Ge₅SiN₈ in I-4, No. 82, neutral Ge monovacancy (V_Ge) (site 1 of 2), 28 atoms/cell
functional: PBEsol
theoretical widest gap near the Fermi level: 1.357 eV
theoretical gap between filled and empty levels: 0.000 eV